Relaxed structures from a DFT study of Si2H6 adsorbed on Ru(10-15) precovered with 2.4 Me-amd per nm²

They can include metastable forms and reference structures, such as a clean host or a free molecule. Learned potentials proposed many of the starting structures, and made any amorphous part.

A slab (C16H42N8Ru100Si2), relaxed in rev-vdW-DF2 with the first 50 atoms held:
168
Lattice="14.2115 0 0 -6.4626 11.9131 0 0 0 32.5" pbc="T T F"
Ru 7.378 0.919 6
Ru 6.086 3.301 6
Ru 4.793 5.684 6
Ru 3.501 8.067 6
Ru 2.208 10.449 6
Ru 0.273 0.148 6.134
Ru -1.02 2.53 6.134
Ru -2.312 4.913 6.134
Ru -3.605 7.296 6.134
Ru -4.897 9.678 6.134
Ru 4.793 1.058 6.803
Ru 3.501 3.441 6.803
Ru 2.208 5.824 6.803
Ru 0.916 8.206 6.803
Ru -0.377 10.589 6.803
Ru 11.899 0.287 6.937
Ru 10.607 2.67 6.937
Ru 9.314 5.053 6.937
Ru 8.022 7.435 6.937
Ru 6.729 9.818 6.937
Ru 2.208 1.198 7.607
Ru 0.916 3.581 7.607
Ru -0.377 5.963 7.607
Ru -1.669 8.346 7.607
Ru -2.962 10.729 7.607
Ru 9.314 0.427 7.741
Ru 8.022 2.81 7.741
Ru 6.729 5.192 7.741
Ru 5.437 7.575 7.741
Ru 4.144 9.957 7.741
Ru -0.377 1.338 8.411
Ru -1.669 3.72 8.411
Ru -2.962 6.103 8.411
Ru -4.254 8.485 8.411
Ru -5.547 10.868 8.411
Ru 6.729 0.567 8.544
Ru 5.437 2.949 8.544
Ru 4.144 5.332 8.544
Ru 2.852 7.714 8.544
Ru 1.559 10.097 8.544
Ru 11.25 1.477 9.214
Ru 9.957 3.86 9.214
Ru 8.665 6.242 9.214
Ru 7.372 8.625 9.214
Ru 6.08 11.008 9.214
Ru 4.144 0.706 9.348
Ru 2.852 3.089 9.348
Ru 1.559 5.471 9.348
Ru 0.267 7.854 9.348
Ru -1.026 10.237 9.348
Ru 8.663 1.619 10.017
Ru 7.373 4.003 10.022
Ru 6.089 6.389 10.026
Ru 4.793 8.769 10.019
Ru 3.504 11.147 10.015
Ru 1.569 0.852 10.122
Ru 0.281 3.231 10.126
Ru -1.014 5.614 10.122
Ru -2.307 7.996 10.123
Ru -3.595 10.38 10.121
Ru 6.073 1.756 10.766
Ru 4.786 4.146 10.78
Ru 3.498 6.526 10.76
Ru 2.202 8.908 10.786
Ru 0.916 11.294 10.766
Ru 10.597 5.74 10.938
Ru 9.296 8.137 10.946
Ru 8.013 10.518 10.939
Ru 13.173 0.997 10.955
Ru 11.883 3.364 10.956
Ru -0.403 9.036 11.648
Ru -1.683 11.425 11.648
Ru 10.579 1.117 11.702
Ru 3.49 1.888 11.651
Ru 9.279 3.495 11.726
Ru 2.195 4.265 11.652
Ru 7.996 5.881 11.734
Ru 0.896 6.648 11.655
Ru 6.701 8.273 11.734
Ru 5.428 10.656 11.722
Ru 0.881 2.029 12.341
Ru -0.412 4.389 12.346
Ru -1.711 6.788 12.346
Ru -2.998 9.167 12.342
Ru -4.272 11.543 12.327
Ru 7.929 1.243 12.476
Ru 6.667 3.598 12.47
Ru 5.379 6.027 12.468
Ru 4.078 8.373 12.48
Ru 2.787 10.771 12.469
Ru 11.341 4.599 13.118
Ru 9.997 6.969 13.083
Ru 8.697 9.376 13.139
Ru 12.521 2.206 13.152
Ru 1.609 8.583 13.214
Ru 7.505 11.749 13.153
Ru 5.447 1.375 13.302
Ru 4.187 3.847 13.294
Ru 2.85 6.172 13.285
Ru 0.306 10.942 13.291
N 11.297 1.875 14.809
H 5.297 11.739 14.764
H 10.03 0.162 14.923
H 3.076 1.621 14.927
N 10.605 4.09 14.939
H 7.757 7.251 14.89
N 8.002 9.316 15.069
C 11.038 0.498 15.239
N 4.967 0.77 15.2
H 6.462 3.502 15.189
N 7.766 11.615 15.203
H 0.362 1.757 15.341
C 10.501 2.815 15.342
N 4.554 4.355 15.274
N 2.754 5.817 15.296
H 10.234 6.117 15.303
H 0.933 6.837 15.345
N 0.226 11.129 15.339
H 8.764 5.091 15.35
H 1.887 9.88 15.547
C 9.836 5.127 15.614
C 3.663 1.169 15.737
C 7.713 8.018 15.675
H 8.753 1.695 15.84
C 7.802 10.421 15.806
C 5.792 3.944 15.94
C -0.747 11.838 15.927
C 0.108 0.922 16.008
C 3.712 5.146 15.954
H 3.106 0.291 16.106
C 1.69 6.473 16.054
H 6.693 7.987 16.103
C 1.123 10.348 16.188
H 11.123 0.387 16.337
C 9.437 2.407 16.334
H 6.309 4.803 16.406
H 13.361 1.177 16.493
H 3.74 1.916 16.549
H 8.439 7.756 16.468
H 2.061 7.333 16.64
H 5.622 3.172 16.714
H 8.842 3.256 16.679
H 9.951 5.087 16.713
H 1.182 5.768 16.737
H 0.589 9.548 16.73
H 0.89 0.848 16.783
H 1.651 10.98 16.928
H 9.865 1.899 17.212
C 7.59 10.281 17.293
C 3.87 5.326 17.444
C -1.009 11.656 17.403
H 6.619 9.793 17.486
H -1.432 10.657 17.605
H 4.45 6.243 17.654
H 8.364 9.645 17.747
H 4.756 0.492 17.791
H 7.585 11.247 17.804
H 4.397 4.485 17.907
H 2.898 5.438 17.937
H -0.072 11.729 17.974
H 2.57 0.715 19.397
Si 2.64 0.571 20.883
H -3.005 11.276 21.203
H 4.985 2.678 21.324
H 1.256 0.361 21.403
H 2.792 3.694 21.495
Si 3.597 2.484 21.84
H 3.655 2.357 23.326

A slab (C16H42N8Ru100Si2), relaxed in rev-vdW-DF2 with the first 50 atoms held:
168
Lattice="14.2115 0 0 -6.4626 11.9131 0 0 0 32.5" pbc="T T F"
Ru 7.378 0.919 6
Ru 6.086 3.301 6
Ru 4.793 5.684 6
Ru 3.501 8.067 6
Ru 2.208 10.449 6
Ru 0.273 0.148 6.134
Ru -1.02 2.53 6.134
Ru -2.312 4.913 6.134
Ru -3.605 7.296 6.134
Ru -4.897 9.678 6.134
Ru 4.793 1.058 6.803
Ru 3.501 3.441 6.803
Ru 2.208 5.824 6.803
Ru 0.916 8.206 6.803
Ru -0.377 10.589 6.803
Ru 11.899 0.287 6.937
Ru 10.607 2.67 6.937
Ru 9.314 5.053 6.937
Ru 8.022 7.435 6.937
Ru 6.729 9.818 6.937
Ru 2.208 1.198 7.607
Ru 0.916 3.581 7.607
Ru -0.377 5.963 7.607
Ru -1.669 8.346 7.607
Ru -2.962 10.729 7.607
Ru 9.314 0.427 7.741
Ru 8.022 2.81 7.741
Ru 6.729 5.192 7.741
Ru 5.437 7.575 7.741
Ru 4.144 9.957 7.741
Ru -0.377 1.338 8.411
Ru -1.669 3.72 8.411
Ru -2.962 6.103 8.411
Ru -4.254 8.485 8.411
Ru -5.547 10.868 8.411
Ru 6.729 0.567 8.544
Ru 5.437 2.949 8.544
Ru 4.144 5.332 8.544
Ru 2.852 7.714 8.544
Ru 1.559 10.097 8.544
Ru 11.25 1.477 9.214
Ru 9.957 3.86 9.214
Ru 8.665 6.242 9.214
Ru 7.372 8.625 9.214
Ru 6.08 11.008 9.214
Ru 4.144 0.706 9.348
Ru 2.852 3.089 9.348
Ru 1.559 5.471 9.348
Ru 0.267 7.854 9.348
Ru -1.026 10.237 9.348
Ru 8.663 1.619 10.018
Ru 7.373 4.003 10.022
Ru 6.089 6.388 10.027
Ru 4.793 8.77 10.019
Ru 3.504 11.147 10.016
Ru 1.569 0.853 10.122
Ru 0.281 3.23 10.126
Ru -1.014 5.614 10.122
Ru -2.307 7.996 10.122
Ru -3.595 10.379 10.12
Ru 6.074 1.756 10.764
Ru 4.786 4.145 10.78
Ru 3.498 6.527 10.761
Ru 2.202 8.908 10.786
Ru 0.916 11.294 10.767
Ru 10.597 5.74 10.938
Ru 9.297 8.137 10.947
Ru 8.013 10.519 10.94
Ru 13.173 0.997 10.956
Ru 11.883 3.364 10.955
Ru -0.403 9.037 11.648
Ru -1.683 11.424 11.648
Ru 10.579 1.117 11.702
Ru 3.49 1.888 11.651
Ru 9.279 3.495 11.726
Ru 2.195 4.265 11.653
Ru 7.997 5.881 11.733
Ru 0.896 6.647 11.656
Ru 6.701 8.274 11.732
Ru 5.428 10.656 11.721
Ru 0.88 2.027 12.343
Ru -0.412 4.388 12.346
Ru -1.71 6.788 12.345
Ru -2.998 9.167 12.342
Ru -4.271 11.543 12.328
Ru 7.93 1.244 12.475
Ru 6.669 3.596 12.469
Ru 5.382 6.028 12.467
Ru 4.08 8.375 12.48
Ru 2.788 10.772 12.468
Ru 11.342 4.6 13.118
Ru 10 6.969 13.084
Ru 8.697 9.374 13.139
Ru 12.518 2.204 13.153
Ru 1.608 8.585 13.213
Ru 7.51 11.749 13.156
Ru 5.445 1.375 13.301
Ru 4.188 3.848 13.291
Ru 2.851 6.176 13.28
Ru 0.306 10.943 13.292
N 11.293 1.881 14.811
H 5.282 11.742 14.763
H 10.016 0.175 14.913
H 3.077 1.596 14.944
N 10.61 4.098 14.942
H 7.733 7.228 14.858
N 7.969 9.293 15.057
C 11.024 0.504 15.236
N 4.987 0.786 15.206
H 6.482 3.511 15.164
N 7.742 11.592 15.203
C 10.501 2.824 15.344
N 4.578 4.373 15.264
N 2.784 5.843 15.298
H 10.247 6.127 15.305
N 0.255 11.155 15.342
H 0.367 1.727 15.368
H 8.773 5.106 15.355
H 0.971 6.876 15.364
H 1.921 9.912 15.545
C 9.845 5.139 15.617
C 7.658 7.992 15.644
C 3.691 1.189 15.759
H 8.745 1.711 15.833
C 7.749 10.392 15.796
C 5.822 3.964 15.919
C 3.748 5.174 15.948
C -0.705 11.876 15.937
C 0.09 0.889 16.022
H 6.622 7.957 16.031
C 1.741 6.521 16.065
H 3.156 0.319 16.18
C 1.174 10.399 16.19
H 11.101 0.389 16.334
C 9.431 2.42 16.331
H 6.348 4.827 16.368
H 13.342 1.156 16.498
H 3.775 1.973 16.535
H 8.352 7.727 16.464
H 2.131 7.391 16.623
H 5.66 3.202 16.704
H 8.837 3.272 16.673
H 9.962 5.099 16.716
H 0.861 0.792 16.806
H 1.243 5.835 16.774
H 0.653 9.615 16.769
H 1.718 11.051 16.899
H 9.852 1.91 17.211
C 7.471 10.241 17.271
C 3.931 5.37 17.434
H 6.482 9.772 17.412
C -0.916 11.746 17.426
H 4.52 6.285 17.624
H -1.282 10.739 17.687
H 4.83 0.567 17.805
H 8.21 9.585 17.754
H 7.46 11.202 17.791
H 4.458 4.529 17.898
H 2.967 5.494 17.94
H 0.035 11.889 17.961
H 4.287 1.85 20.242
H 5.982 3.255 21.251
Si 4.857 2.318 21.542
H 0.215 11.67 22.054
H 3.797 3.062 22.284
Si 5.616 0.494 22.803
H -1.971 11.466 23.084
H 6.186 0.959 24.102
